Calculated properties

clean Cu(111) compared with amorphous SiO<sub>2</sub> with an OH density of 4.1 nm⁻², initial uptake of HfCl4 after the inhibitor methanesulfonic acid (100 Pa; a full layer wherever it stays), 10 Pa precursor partial pressure / transition-state theory on rev-vdW-DF2//r2SCAN+rVV10 (no better than guessing on published processes) (remark: this method missed its lab check on sticking probabilities; first steps on ideal surfaces, not a film's selectivity; one patch of a glass that a learned potential made; the limits are for a further step that takes 1 s or no time; the slab has a lower form; this approach missed its lab check on selectivity; uptake on Cu(111) is rough; uptake on SiO2 may be too low) / lower limit of log10 of the uptake rate on Cu(111) over that on SiO2 (150 °C): 9.9 / upper limit of log10 of the uptake rate on Cu(111) over that on SiO2 (150 °C): 12.9